Ti2Te3 [R-3], I substituting for Te, 1 in 18 by r²SCAN → ΔE_sub 0.26 eV